crystal & space group & case & method & result \\
\hline
La6CoZn2 & P-62m & neutral La vacancy (14-fold site), 27-atom cell, from the pure elements & DFT-PBEsol & defect formation energy 1.8 eV \\
Ag$_2$Cu & P4/nmm & Pd substituting for Ag ($\mathrm{Pd_{Ag}}$) (13-fold site), sublattice concentration 1/16 & DFT-r2SCAN & density of states within about 0.4 eV of the Fermi level 0.278 states/eV per atom \\